| formula | symmetry | case | functional | remark | result |
|---|---|---|---|---|---|
| MnFe5CoNi | Immm | neutral Ni vacancy, 32-atom cell, from the pure elements | GGA-PBEsol | - | formation energy E_f 1.7 eV |
| TaRh₂Ga | P4/mmm | neutral Rh antisite on the Ta site (Rh_Ta), cell size N_atoms = 32 | r²SCAN | doubtful: the result may have an error that comes from the set-up or the analysis | average outward movement of the atoms coordinating the defect site -0.055 Å |